Calculated properties

Formula & Case & Functional & Remark & Result \\
\hline
the reaction SiBr2CH3* → SiBrCH3* + Br* on Si-terminated TaSi2(10-12) & - & rev-vdW-DF2 & not checked against measurements & reaction energy relative to isolated adsorbed species, without coadsorbate interactions -0.35 eV \\
amorphous SiO$_2$ with 4.1 OH groups per square nanometer & reaction O-H* + O-SiH3* → (O)2SiH2* + H2 (later ligand exchange; following O-H* + SiH3(NiPr2) → O-SiH3* + HNiPr2; the grafted Si is bonded to one O of the surface), periodic surface cell, 1.45 nm² & ωB97M-V//r2SCAN+rVV10 with a CCSD(T) cluster correction & not checked against measurements; one patch of a glass that a learned potential made & reaction energy including product desorption -0.74 eV; ΔE$_{rxn}$ (adsorbed products, before desorption) -0.81 eV; ΔE$_{des}$ of the gaseous product 0.06 eV \\
amorphous HfO$_2$ surface bearing 6.7 OH groups per nm² & reaction O-H* + Ru(EtCp)(dmpd) → O-Ru(dmpd)* + EtCpH (Ru(EtCp)(dmpd) = (2,4-dimethylpentadienyl)(ethylcyclopentadienyl)ruthenium), simulation cell cross-section 1.19 nm² & rev-vdW-DF2//r2SCAN+rVV10 & not checked against measurements; one patch of a glass that a learned potential made & adsorbed-product state energy with respect to the isolated reactants 0.13 eV; ΔE$_{rxn}$ (separated reactants → separated products) 0.83 eV; gaseous product desorption energy 0.70 eV \\
bare TiN(100) surface & reaction [C4H10N]* + Ru(tmm)(CO)3 → [C4H10N]Ru(tmm)(CO)2* + CO (Ru(tmm)(CO)3 = tricarbonyl(trimethylenemethane)ruthenium) at a full inhibitor layer of butylamine (bound by BuNH2 → C4H10N* + ½ H2; 5.6 per nm²), less one molecule per cell,, simulation cell cross-section 1.78 nm² & optB88-vdW//r2SCAN+rVV10 & not checked against measurements & adsorbed-product state energy with respect to the isolated reactants 1.26 eV \\
step in which adsorbed CH$_2$CCH$_2$ and adsorbed O react to give adsorbed CH$_2$CCH and adsorbed OH on Ir(211) & - & r2SCAN+rVV10//rev-vdW-DF2 & not checked against measurements & reaction energy relative to isolated adsorbed species, without coadsorbate interactions -0.37 eV \\
reaction Ru(cymene)* + O* → Ru(cyclo[C(C(CH3)2)CHCHC(CH3)CHCH])* + OH* on Ru(10-11) & cymene: p-cymene & RPBE//rev-vdW-DF2 & this method puts whole depositions too far uphill & reaction energy relative to isolated adsorbed species, without coadsorbate interactions 0.78 eV \\
SiF(CH$_3$)$_2$* → Si(CH$_3$)$_2$* + F* on Mo(110) & - & RPBE//rev-vdW-DF2 & not checked against measurements & reaction energy relative to isolated adsorbed species, without coadsorbate interactions 0.13 eV \\
TiBr$_4$* + AlI$_2$* -> AlBrI$_2$* + TiBr$_3$* on γ-TiAl(110) with Al termination & - & r2SCAN+rVV10//rev-vdW-DF2 & this method puts whole depositions too far uphill; the energy of spin polarization is rev-vdW-DF2's; the slab's lower magnetic state isn't used & reaction energy relative to isolated adsorbed species, without coadsorbate interactions 0.30 eV \\
CH$_3$OH* → CH$_2$OH* + H* on W(110) & - & r2SCAN+rVV10//rev-vdW-DF2 & not checked against measurements & reaction energy relative to isolated adsorbed species, without coadsorbate interactions -0.80 eV \\
reaction CH$_3$N(a) → CH$_2$N(a) + H(a) on δ-Ni$_2$Si(100), Ni termination, b < a < c axis convention & - & optB88-vdW//rev-vdW-DF2 & not checked against measurements & reaction energy relative to isolated adsorbed species, without coadsorbate interactions 0.33 eV \\
CoSi$_2$(111) surface reaction SiH$_3$N(C(CH$_3$)(NCH(CH$_3$)$_2$))(CH(CH$_3$)$_2$) → iPr-amd + SiH$_3$ (Si termination, all species adsorbed) & iPr-amd: N,N'-diisopropylacetamidinate & r2SCAN+rVV10//rev-vdW-DF2 & not checked against measurements & reaction energy relative to isolated adsorbed species, without coadsorbate interactions -1.46 eV \\
cyclo[CH$_2$CH$_2$CH$_2$CH$_2$CH$_2$CH$_2$CH$_2$CH$_2$]* → cyclo[CH$_2$CH$_2$CH$_2$CH$_2$CH$_2$CH$_2$CH$_2$CH]* + H* on Rh(111) & - & r2SCAN+rVV10//rev-vdW-DF2 & not checked against measurements; the slab's lower magnetic state isn't used & reaction energy relative to isolated adsorbed species, without coadsorbate interactions -0.03 eV \\
hydroxylated ($\bar{1}$11) surface of monoclinic ZrO$_2$, with 4.5 bridging OH groups per nm² & reaction O-H* + MoCl5 → O-MoCl4* + HCl at a full inhibitor layer of (dimethylamino)trimethylsilane (bound by SiMe3(NMe2) + H* → SiC3H9* + C2H7N; 3.0 per nm²), less one molecule per cell,, simulation cell cross-section 1.33 nm² & rev-vdW-DF2//r2SCAN+rVV10 & not checked against measurements & adsorbed-product state energy with respect to the isolated reactants -1.65 eV; ΔE$_{rxn}$ (separated reactants → separated products) -1.84 eV \\
the reaction AlFI3* → AlFI2* + I* on Al/Rh-terminated RhAl(110) & - & optB88-vdW//rev-vdW-DF2 & this method puts whole depositions too far uphill; an adsorbate has partly split; a bond is so stretched that an adsorbate may be little more than its pieces & reaction energy relative to isolated adsorbed species, without coadsorbate interactions -0.34 eV \\
amorphous Al$_2$O$_3$ surface bearing 7.2 OH groups per nm² & reaction triazole → C2H2N3* + H* (by N-H scission; triazole = 1,2,4-triazole), simulation cell cross-section 1.11 nm² & ωB97M-V//r2SCAN+rVV10 & not checked against measurements; one patch of a glass that a learned potential made; other bonds change too; the slab has a lower form & adsorbed-product state energy with respect to the isolated reactants -1.10 eV \\
elementary step SiH$_2$OH* + * → SiH$_2$* + OH* on Si-terminated Mo$_3$Si(110) & - & r2SCAN+rVV10//rev-vdW-DF2 & not checked against measurements & reaction energy relative to isolated adsorbed species, without coadsorbate interactions 0.25 eV \\
dissociation of CHC* into C2* and H* on N-terminated ε-TaN(10$\bar{1}$1) & - & r2SCAN+rVV10//rev-vdW-DF2 & not checked against measurements & reaction energy relative to isolated adsorbed species, without coadsorbate interactions -0.46 eV \\
the reaction TiI4* → TiI3* + I* on Si/Ti-terminated Ti5Si3(0001) & - & optB88-vdW//rev-vdW-DF2 & this method puts whole depositions too far uphill; its magnetic state may differ from rev-vdW-DF2's; the program warned about an electronic state & reaction energy relative to isolated adsorbed species, without coadsorbate interactions -2.14 eV \\
COH(a) → OH(a) + C(a), Al$_3$Sc(111), Al/Sc termination & - & r2SCAN+rVV10//rev-vdW-DF2 & not checked against measurements; an adsorbed atom has sunk below the surface & reaction energy relative to isolated adsorbed species, without coadsorbate interactions -2.48 eV \\
the reaction NO* → N* + O* on Al-terminated θ-CuAl2(001) & - & optB88-vdW//rev-vdW-DF2 & not checked against measurements & reaction energy relative to isolated adsorbed species, without coadsorbate interactions -3.76 eV \\
reaction cyclo[C(CH2CH3)CH2CH2CHCH]* → EtCpH* + H* on Ni(111) & EtCpH: 1-ethylcyclopentadiene & rev-vdW-DF2 & not checked against measurements & reaction energy relative to isolated adsorbed species, without coadsorbate interactions -0.28 eV \\
otherwise H-terminated Si(001)-(2×1) with rebonded SB steps & reaction Si2H5* + H* → SiH2* + SiH4(g) (elimination from an adsorbed fragment; the group's SiH3 leaves with the other site's H) at two neighbouring rebonded atoms at a step's foot (Si-Si2H5 and Si-H), periodic surface cell, 4.73 nm² & r2SCAN+rVV10 & not checked against measurements & reaction energy including product desorption 1.28 eV; ΔE$_{rxn}$ (adsorbed products, before desorption) 1.05 eV; ΔE$_{des}$ of the gaseous product 0.23 eV \\
amorphous SiOₓ with x = 1.75 (modelled as Si40O70) & reaction Si-O + HF → Si-F + H-O of one molecule with one Si-O bond, at one 1.65 Å bond picked for a low transition state, with the attacked Si bonded to 3 O and 1 Si, and the leaving O to 2 Si at an angle of 135° to the bond & PBE0-D3(BJ) on r2SCAN+rVV10 geometries & the same calculation in r2SCAN+rVV10 missed its lab check on reaction energies; the glass is a bond-switching model & ΔE$_r$ with respect to the isolated gas molecule and the empty glass host (exothermic if < 0) -0.74 eV \\
the reaction Al(CH3CH(CH2)CH3)I2* → AlI2* + CH3CH(CH2)CH3* on Al-terminated Al3Ta(110) & - & rev-vdW-DF2 & this method puts whole depositions too far uphill & reaction energy relative to isolated adsorbed species, without coadsorbate interactions 0.46 eV \\